{"formula": "amorphous InGaZnO4 (cooled at 270 K/ps)", "case": "O atom (bonded to 1 In, 1 Ga and 1 Zn; 2.75 Å from the defect) at an O vacancy holding one H (charge -1; as H on metal; the missing O was bonded to 1 In, 1 Ga and 2 Zn; nearest metals Zn at 1.7 Å, Zn at 1.8 Å, Ga at 1.8 Å, In at 2.6 Å and Zn at 3.3 Å)", "xc": "LAK on r²SCAN geometries", "remark": "such values missed their lab check; a learned potential made the glass; it may ionize in a larger cell; metals trap two of the electrons, and in HSE06 such forms are almost never as stable as charge +1; the sign means little, as η is near 1", "¹⁷O quadrupolar coupling constant C_Q [MHz]": 3.82}
{"formula": "amorphous In-Ga-Zn oxide (In:Ga:Zn = 2:1:3)", "case": "O atom (bonded to 2 In, 1 Ga and 1 Zn; 2.84 Å from the defect) at an O vacancy holding two H (charge 0; as two H on metals; the missing O was bonded to 1 In and 2 Zn; nearest metals Zn at 2.2 Å, In at 2.2 Å, Zn at 2.4 Å, In at 2.9 Å and Zn at 3.2 Å)", "xc": "r²SCAN", "remark": "such values missed their lab check; a learned potential made the glass", "¹⁷O quadrupolar coupling constant C_Q [MHz]": -2.59, "asymmetry parameter η of the electric field gradient tensor": 0.70}
{"formula": "amorphous oxide with a metal composition of In:Ga:Zn = 1:1:4", "case": "O atom (bonded to 2 In and 1 Ga at 1.82 to 2.19 Å), defect-free, quenched sample 1", "xc": "r²SCAN with semicore states", "remark": "such values missed their lab check; a learned potential made the glass", "¹⁷O quadrupolar coupling constant C_Q [MHz]": 4.22}
{"formula": "amorphous oxide with a metal composition of In:Ga:Zn = 4:1:1", "case": "O atom (bonded to 3 In; 2.26 Å from the defect) at an O vacancy (charge +2; the missing O was bonded to 3 In and 1 Zn; nearest metals In at 2.4 Å, In at 2.4 Å, In at 2.5 Å, Zn at 2.5 Å and Zn at 3.2 Å)", "xc": "r²SCAN", "remark": "such values missed their lab check; a learned potential made the glass", "¹⁷O quadrupolar coupling constant C_Q [MHz]": 4.42, "asymmetry parameter η of the electric field gradient tensor": 0.37}
{"formula": "amorphous oxide with a metal composition of In:Ga:Zn = 3:2:1", "case": "O atom (bonded to 1 In and 2 Ga at 1.82 to 2.22 Å), defect-free, quenched sample 2", "xc": "r²SCAN with semicore states", "remark": "such values missed their lab check; a learned potential made the glass", "¹⁷O quadrupolar coupling constant C_Q [MHz]": 5.45}
{"formula": "amorphous In-Zn oxide (In:Zn = 1:1)", "case": "O atom (bonded to 2 In and 2 Zn; 3.40 Å from the defect) at interstitial H (charge +1; as a hydroxyl; nearest metals Zn at 2.4 Å, Zn at 2.6 Å, In at 2.6 Å, In at 2.8 Å and In at 3.0 Å)", "xc": "HSE06 on r²SCAN geometries", "remark": "such values missed their lab check; a learned potential made the glass", "¹⁷O quadrupolar coupling constant C_Q [MHz]": 2.61}
{"formula": "amorphous oxide with a metal composition of In:Ga:Zn = 4:2:3", "case": "O atom (bonded to 2 In and 1 Ga; 3.28 Å from the defect) at interstitial H (charge -1; as a hydroxyl; nearest metals Ga at 2.3 Å, Zn at 2.5 Å, Zn at 2.5 Å, Zn at 2.5 Å and Ga at 2.6 Å)", "xc": "LAK on r²SCAN geometries", "remark": "such values missed their lab check; a learned potential made the glass; it may ionize in a larger cell; metals trap two of the electrons, and in HSE06 such forms are almost never as stable as charge +1", "¹⁷O quadrupolar coupling constant C_Q [MHz]": 3.53}
{"formula": "amorphous oxide with a metal composition of In:Ga:Zn = 10:1:1", "case": "O atom (bonded to 4 In; 3.52 Å from the defect) at interstitial H (charge +1; as a hydroxyl; nearest metals In at 2.5 Å, In at 2.6 Å, In at 2.8 Å, In at 2.9 Å and In at 2.9 Å)", "xc": "HSE06 on r²SCAN geometries", "remark": "such values missed their lab check; a learned potential made the glass; the structure isn't a minimum in HSE06; includes a lasting rearrangement of the glass", "¹⁷O quadrupolar coupling constant C_Q [MHz]": 3.18}
{"formula": "amorphous oxide of Ga and Zn in the atomic ratio 1:5", "case": "O atom (of a hydroxyl; neighbours Ga at 1.92 Å (which has 4 O), Zn at 2.01 Å (4 O); H at 0.985 Å; 0.99 Å from the defect) at interstitial H (charge -1; as a hydroxyl; nearest metals Ga at 2.4 Å, Zn at 2.5 Å, Zn at 2.5 Å, Zn at 2.6 Å and Zn at 3.0 Å)", "xc": "r²SCAN", "remark": "such values missed their lab check; a learned potential made the glass; it may ionize in a larger cell; metals trap two of the electrons, and in HSE06 such forms are almost never as stable as charge +1; includes a lasting rearrangement of the glass", "¹⁷O quadrupolar coupling constant C_Q [MHz]": -5.09, "asymmetry parameter η of the electric field gradient tensor": 0.64}
{"formula": "amorphous oxide with a metal composition of In:Ga:Zn = 5:1:6", "case": "O atom (bonded to 1 Ga and 3 Zn; 2.71 Å from the defect) at an O vacancy holding one H (charge -1; as H on metal; the missing O was bonded to 1 In, 1 Ga and 1 Zn; nearest metals Ga at 1.8 Å, Zn at 2.1 Å, In at 2.7 Å, In at 3.0 Å and Zn at 3.0 Å)", "xc": "LAK on r²SCAN geometries", "remark": "such values missed their lab check; a learned potential made the glass; it may ionize in a larger cell; metals trap two of the electrons, and in HSE06 such forms are almost never as stable as charge +1; includes a lasting rearrangement of the glass", "¹⁷O quadrupolar coupling constant C_Q [MHz]": -3.16}
{"formula": "amorphous oxide of In and Ga in the atomic ratio 3:1", "case": "O atom (bonded to 3 In; 2.66 Å from the defect) at an O vacancy (charge 0; the missing O was bonded to 2 In and 1 Ga; nearest metals Ga at 1.6 Å, In at 2.0 Å, In at 2.6 Å, In at 2.9 Å and In at 3.7 Å)", "xc": "HSE06 on r²SCAN geometries", "remark": "such values missed their lab check; a learned potential made the glass", "¹⁷O quadrupolar coupling constant C_Q [MHz]": 3.88}
{"formula": "amorphous oxide of In and Zn in the atomic ratio 1:5", "case": "O atom (bonded to 2 In and 2 Zn; 3.28 Å from the defect) at interstitial H (charge -1; as H on metal; nearest metals Zn at 1.6 Å, Zn at 1.7 Å, Zn at 2.7 Å, Zn at 2.8 Å and In at 2.8 Å)", "xc": "r²SCAN", "remark": "such values missed their lab check; a learned potential made the glass; usually not the lowest form at this charge", "¹⁷O quadrupolar coupling constant C_Q [MHz]": 1.79, "asymmetry parameter η of the electric field gradient tensor": 0.22}
{"formula": "amorphous In-Ga oxide (In:Ga = 1:2)", "case": "O atom (bonded to 3 Ga at 1.85 to 1.93 Å), defect-free, quenched sample 2", "xc": "r²SCAN", "remark": "such values missed their lab check; a learned potential made the glass", "¹⁷O quadrupolar coupling constant C_Q [MHz]": 4.74, "asymmetry parameter η of the electric field gradient tensor": 0.39}
{"formula": "amorphous In-Ga oxide (In:Ga = 1:1)", "case": "O atom (bonded to 3 Ga; 3.64 Å from the defect) at interstitial H (charge -1; as a hydroxyl; nearest metals Ga at 2.4 Å, Ga at 2.4 Å, Ga at 2.6 Å, In at 2.9 Å and In at 3.1 Å)", "xc": "LAK on r²SCAN geometries", "remark": "such values missed their lab check; a learned potential made the glass; it may ionize in a larger cell; metals trap two of the electrons, and in HSE06 such forms are almost never as stable as charge +1; includes a lasting rearrangement of the glass", "¹⁷O quadrupolar coupling constant C_Q [MHz]": 5.74}
{"formula": "amorphous In2O3", "case": "O atom (bonded to 4 In at 2.10 to 2.27 Å), defect-free, quenched sample 3", "xc": "r²SCAN", "remark": "such values missed their lab check; a learned potential made the glass", "¹⁷O quadrupolar coupling constant C_Q [MHz]": 2.24, "asymmetry parameter η of the electric field gradient tensor": 0.79}
{"formula": "amorphous oxide with a metal composition of In:Ga:Zn = 2:1:1", "case": "O atom (bonded to 2 In, 1 Ga and 1 Zn; 2.53 Å from the defect) at an O vacancy (charge 0; the missing O was bonded to 3 In and 1 Ga; nearest metals In at 1.5 Å, In at 1.9 Å, Ga at 2.4 Å, In at 2.8 Å and Zn at 3.2 Å)", "xc": "r²SCAN", "remark": "such values missed their lab check; a learned potential made the glass; includes a lasting rearrangement of the glass", "¹⁷O quadrupolar coupling constant C_Q [MHz]": -2.84, "asymmetry parameter η of the electric field gradient tensor": 0.64}
{"formula": "amorphous oxide with a metal composition of In:Ga:Zn = 1:3:2", "case": "O atom (bonded to 1 In and 3 Zn; 2.99 Å from the defect) at an O vacancy (charge 0; the missing O was bonded to 1 In, 1 Ga and 1 Zn; nearest metals Ga at 1.4 Å, Zn at 1.6 Å, In at 2.4 Å, Ga at 3.1 Å and In at 3.4 Å)", "xc": "HSE06 on r²SCAN geometries", "remark": "such values missed their lab check; a learned potential made the glass", "¹⁷O quadrupolar coupling constant C_Q [MHz]": -2.07}
{"formula": "amorphous In-Ga-Zn oxide (In:Ga:Zn = 1:3:6)", "case": "O atom (bonded to 1 Ga and 2 Zn; 3.06 Å from the defect) at an O vacancy holding one H (charge +1; as H on metal; the missing O was bonded to 1 In, 2 Ga and 1 Zn; nearest metals Ga at 1.8 Å, Zn at 1.9 Å, In at 2.6 Å, Ga at 2.9 Å and Ga at 3.3 Å)", "xc": "LAK on r²SCAN geometries", "remark": "such values missed their lab check; a learned potential made the glass; includes a lasting rearrangement of the glass", "¹⁷O quadrupolar coupling constant C_Q [MHz]": 4.70}
{"formula": "amorphous oxide of In and Zn in the atomic ratio 1:3", "case": "O atom (bonded to 1 In and 2 Zn; 2.68 Å from the defect) at an O vacancy holding one H (charge -1; as H on metal; the missing O was bonded to 2 In and 2 Zn; nearest metals Zn at 1.8 Å, In at 2.0 Å, In at 2.3 Å, Zn at 2.4 Å and Zn at 3.3 Å)", "xc": "LAK on r²SCAN geometries", "remark": "such values missed their lab check; a learned potential made the glass; it may ionize in a larger cell; metals trap two of the electrons, and in HSE06 such forms are almost never as stable as charge +1", "¹⁷O quadrupolar coupling constant C_Q [MHz]": 4.14}
{"formula": "amorphous oxide with a metal composition of In:Ga:Zn = 3:1:1", "case": "O atom (bonded to 3 In and 1 Ga; 2.88 Å from the defect) at an O vacancy holding one H (charge -1; as H on metal; the missing O was bonded to 2 In and 2 Zn; nearest metals Ga at 1.6 Å, In at 1.6 Å, Zn at 2.1 Å, Ga at 3.2 Å and Zn at 3.4 Å)", "xc": "r²SCAN", "remark": "such values missed their lab check; a learned potential made the glass; it may ionize in a larger cell; metals trap two of the electrons, and in HSE06 such forms are almost never as stable as charge +1", "¹⁷O quadrupolar coupling constant C_Q [MHz]": -1.83, "asymmetry parameter η of the electric field gradient tensor": 0.75}
{"formula": "amorphous oxide with a metal composition of In:Ga:Zn = 2:2:1", "case": "O atom (bonded to 3 In and 1 Zn at 2.01 to 2.26 Å), defect-free, quenched sample 1", "xc": "r²SCAN", "remark": "such values missed their lab check; a learned potential made the glass", "¹⁷O quadrupolar coupling constant C_Q [MHz]": -1.42, "asymmetry parameter η of the electric field gradient tensor": 0.70}
{"formula": "amorphous oxide of In and Zn in the atomic ratio 1:2", "case": "O atom (bonded to 1 In and 2 Zn; to 1 In and 3 Zn without the defect; 1.70 Å from the defect) at an O vacancy holding two H (charge +2; as one H on metal and a hydroxyl; the missing O was bonded to 2 In and 2 Zn; nearest metals Zn at 1.9 Å, In at 2.0 Å, In at 2.3 Å, Zn at 3.0 Å and Zn at 3.5 Å)", "xc": "r²SCAN", "remark": "such values missed their lab check; a learned potential made the glass", "¹⁷O quadrupolar coupling constant C_Q [MHz]": 4.60, "asymmetry parameter η of the electric field gradient tensor": 0.40}
{"formula": "amorphous oxide with a metal composition of In:Ga:Zn = 1:4:1", "case": "O atom (bonded to 3 Ga at 1.83 to 2.01 Å), defect-free, quenched sample 2", "xc": "r²SCAN", "remark": "such values missed their lab check; a learned potential made the glass", "¹⁷O quadrupolar coupling constant C_Q [MHz]": 4.70, "asymmetry parameter η of the electric field gradient tensor": 0.57}
{"formula": "amorphous oxide of In and Zn in the atomic ratio 2:1", "case": "O atom (bonded to 2 In and 2 Zn; 3.39 Å from the defect) at an O vacancy holding two H (charge 0; as two H on metals; the missing O was bonded to 2 In and 2 Zn; nearest metals In at 2.1 Å, Zn at 2.2 Å, Zn at 2.3 Å, In at 2.3 Å and Zn at 3.3 Å)", "xc": "LAK on r²SCAN geometries", "remark": "such values missed their lab check; a learned potential made the glass", "¹⁷O quadrupolar coupling constant C_Q [MHz]": 2.84}